Calculated properties

Ca2CuZn in Amm2 / r²SCAN / total magnetic moment per atom 0.00 μB/atom